DFT results

At the EAM (force field) level, CoNiCu2 [Imm2] shows a lowest optical phonon frequency at Γ (imaginary shown as negative) of 118.1 cm⁻¹.